When MoW₂Mn₆Si₃ (C2/m, no. 12) is calculated with DFT (LDA) (remark: doubtful: it includes the strain energy of another functional's geometry), the energy of mixing ΔE_mix (reference states: WMn₂Si and MoMn₂Si, both in space group P4/mmm) is 0.304 meV atom⁻¹.